Calculated properties

Crystal	Symmetry	Method	Calculated band gap [eV]
KSbSeTe	R3m	HSE06	1.30